Task: estimate the DFT-r2SCAN result for hexagonal Sc2Mn3Ir (space group P6_3/mmc, hexagonal).
Answer: Curie Weiss temperature -917 K

Task: estimate the DFT-r2SCAN result for tetragonal ScFeNiSi2 (space group I-4m2, tetragonal).
Answer: Curie Weiss temperature -100 K

Q: What does DFT-r2SCAN give for trigonal FeCuSb2 (space group P-3m1, trigonal) (remark: With all its spins parallel, the crystal lies 36 meV per spin above this order in r2SCAN, which is far more than in the model. So its spins don't follow the model, and none of these values can be relied on)?
A: The Curie Weiss temperature is 47 K.

Q: What does DFT-r2SCAN give for cubic NiGaCr4Se8 (space group F-43m, cubic)?
A: The Curie Weiss temperature is 48 K.

Q: What does DFT-r2SCAN give for rhombohedral Ti7Al6 (space group R-3m, rhombohedral)?
A: The Curie Weiss temperature is -28 K.

Task: estimate the DFT-r2SCAN result for monoclinic ZrTiSe3 (space group C2/m, monoclinic).
Answer: Curie Weiss temperature -126 K and fastest magnon speed 68 km/s

Q: What does r2SCAN+U give for orthorhombic EuPdPb2 (space group Cmcm, orthorhombic)?
A: The Curie Weiss temperature is -0.28 K.

Q: What does DFT-r2SCAN give for FeNi5Al6 (space group Cmmm)?
A: The Curie Weiss temperature is 257 K.